Calculated properties

When Ba1 O6 Sb1 Sc1 Sr1 in Cm is calculated with LDA (remark: doubtful: it includes the strain energy of another functional's geometry), the mixing enthalpy with respect to C2/m Sr₂ScSbO₆ and C2/m Ba₂ScSbO₆ is 13.49 meV atom⁻¹.